Calculated properties

Compound & System & Theory & Remark & Band centre of the minority-spin Re d states in the conduction band above the VBM [eV] & Bottom of the minority-spin Re d level in the conduction band above the valence band edge [eV] & Upper edge of the minority-spin rhenium d level in the conduction band above the valence-band maximum [eV] & Fractional occupation of the conduction-band Re d level in the minority spin channel [%] & Share on Re of the minority-spin Re d level in the conduction band [%] \\
\hline
HfS$_{2}$ (P-3m1) with 11.1% of the Hf sites occupied by Re (1.7×10²¹ cm⁻³) & bulk layered crystal, periodic array of neutral dopants, at the undoped r2SCAN+rVV10 lattice, no spin-orbit coupling & TASK on r2SCAN+rVV10 geometries & not checked against measurements & 2.05 & 1.73 & 2.31 & 0.0 & 54 \\